C5H5N2NaO4 (space group P-1, triclinic), n-type carriers
functional: r2SCAN with spin–orbit coupling
remark: The electrons are so heavy that they may hop rather than move in bands, which the calculation assumes
Seebeck coefficient at 900 K (doping 1e+18 per cm³): -795 μV/K
Seebeck coefficient at 900 K (doping 1e+19 per cm³): -597 μV/K
Seebeck coefficient at 900 K (doping 1e+20 per cm³): -398 μV/K
Seebeck coefficient at 900 K (doping 1e+21 per cm³): -194 μV/K